{"formula": "2H-carborundum", "sg": "P63mc", "xc": "SCAN", "remark": "doubtful: it includes the strain energy of another functional's geometry", "energy relative to the R3m structure [meV/atom]": 5.07}